First-principles data

Calculations on the (101) ThCr2Si2-type BaRu₂As₂ surface (11.9 Å film) with r²SCAN yield an electronic density of states near the Fermi level (within about 0.2 eV) of 0.587 states/eV per atom.
With r²SCAN, we obtain for orthorhombic TaSbNbAsO₁₀ (Amm2) (remark: doubtful: it includes the strain energy of another functional's geometry) a ΔH_mix relative to Ta₂NbAsO₁₀ (Amm2) and Sb₂NbAsO₁₀ (Amm2) of -0.254 meV/atom.
With GLLB-SC, we obtain for monoclinic Hf₂ZrS₂Se₄ (Cm) a calculated minimum direct band gap of 1.279 eV.
With r²SCAN, we obtain for a neutral Nb-site vacancy (V_Nb) in cubic niobium monoxide (NbO) (Pm3̄m) (24-atom cell) an average outward displacement of the defect's nearest neighbors of 0.029 Å and a maximum atomic displacement in the host lattice of 0.074 Å.
Calculations on N substituting for O (N_O) (next to 2 Ge and 1 Si) in orthorhombic ordered Ge₀.₅Si₀.₅O₂ (Cmmm) (1 in 16) with PBEsol yield a ΔE_sub of 4.41 eV.
Calculations on PtPd2NiSi2Ge2 (Pm) with PET-OMat-S (machine-learned potential) yield a bulk modulus B_0 of 140 GPa.
With WC, we obtain for tetragonal Fe₂CoNi (P4/mmm) a magnetic moment of 1.98 Bohr magnetons per atom.
Calculations on the (10-10) surface of Sn3SeTe2 (P-3m1) (15.1 Å film) with LDA (remark: doubtful: it includes the strain energy of another functional's geometry) yield a surface energy σ of 0.48 J/m^2.
With LAK, we obtain for a sheet of monoclinic ordered GeS₀.₅Se₀.₅ (P2₁/m) (3 layers) an electron affinity χ of 3.44 eV.
With PBE, we obtain for the (101̄0) NiAs-type titanium monosulfide surface (11.1 Å film) an electronic density of states near the Fermi level (within about 0.2 eV) of 0.831 states/eV per atom.
Calculations on Be substituting for Ga in zinc-blende GaAs (F-43m) (1 in 16) with PBEsol+D3(BJ) yield a calculated widest DOS gap near the Fermi level E_F of 0.307 eV and a calculated energy gap between occupied and unoccupied states of 0.000 eV. As measured, undoped GaAs (cubic, F-43m) has a band gap of 1.42 eV (direct).
With PBE, we obtain for the (001) α-cristobalite-like carbon dioxide surface (P4₁2₁2) (8.5 Å film) an ionization potential of 9.15 eV.
With PBE, we obtain for the (101̄0) wurtzite zinc selenide surface (P6₃mc) (14.0 Å film) an ionization potential of 5.69 eV. In the lab, ZnSe (F-43m) shows an ionisation energy of 6.76 eV.
With PBEsol, we obtain for Ti substituting for Ca (Ti_Ca) in hR6-calcium disilicide (1 in 8) an electronic density of states near the Fermi level (within about 0.4 eV) of 0.289 states/eV per atom, a DOS spin polarization near E_F of 18.07 %, a total spin magnetic moment of the cell of 1.306 μB and a maximum atom-resolved spin moment of 0.817 μB.
With PET-OMAD-S (machine-learned potential), we obtain for Cd3SSe2 (I-4m2) a formation energy per atom of -0.58 eV/atom.
Calculations on Si substituting for Ge (site 3 of 3) in a sheet of GeP (1 in 18) with HSE06+D3(BJ) yield an ionization potential of 6.02 eV.